Simulation summary

polar o-phase (Pca21) Hf$_{0.5}$Zr$_{0.5}$O$_2$ (111) film with 10 layers of metal ions and vacuum on both sides, [001] polar axis, Hf and Zr on alternating atomic planes, pristine surfaces | r²SCAN+rVV10 (remark: this method missed its lab check) | change from the bulk in the spacing between cation layers 1 and 2 (counted from the polarization's positive face): 0.1 % | change from the bulk in the spacing between cation layers 2 and 3 (counted from the polarization's positive face): 0.5 % | change from the bulk in the spacing between cation layers 3 and 4 (counted from the polarization's positive face): 0.5 % | change from the bulk in the spacing between cation layers 4 and 5 (counted from the polarization's positive face): 0.5 % | change from the bulk in the spacing between cation layers 5 and 6 (counted from the polarization's positive face): 0.5 % | change from the bulk in the spacing between cation layers 6 and 7 (counted from the polarization's positive face): 0.5 %